Calculated properties

[PBEsol on HSE06 geometries] boron nitride (F-43m, cubic), N_B defect, charge +1, spin 1/2, about C3v symmetry, nucleus: B with 4 N at 1.54 to 1.63 Å, 3.12 Å from the atom with the most spin, mean of 6 alike: ¹¹B isotropic HFCC = 0.93 MHz, dipolar hyperfine coupling T of ¹¹B (A∥ = a_iso + 2T) = 0.83 MHz, boron-11 quadrupole coupling constant (QCC) = 0.94 MHz, spin-up minus spin-down electron count in the atom's Voronoi cell = 0.002 electrons